First-principles data

monoclinic HfO2 [P21/c], interstitial Ta, charge -2, spin 1/2, about C1 symmetry, nucleus: O with 4 Hf at 2.15 to 2.27 Å and 1 Ta at 2.22 Å, 2.22 Å from the atom with the most spin
functional: HSE06
remark: this charge is never the stable one; the sign means little, as η is near 1
quadrupole coupling eQVzz/h of ¹⁷O: 1.78 MHz
field-gradient asymmetry η: 0.95

alpha-quartz SiO2, Si-site Sc, charge 0, spin 1/2, about C1 symmetry, nucleus: O with 2 Si at 1.60 to 1.63 Å, 2.52 Å from the atom with the most spin
functional: r2SCAN on HSE06 geometries
remark: HSE06, which gave the structure, may spread the hole too far
quadrupole coupling eQVzz/h of ¹⁷O: -4.74 MHz
net spin on the atom (in its Voronoi cell): 0.097 electrons